Computed values

Crystal, Symmetry, System, Method, Cubic forces at classical thermal displacements percent of harmonic, Four phonon percent of heat carrying phonons scattering, Tunnelling percent of conductivity
cadmium(II) oxide, "R3m, no. 160", for T = 300 K, r²SCAN, 25, 21, 1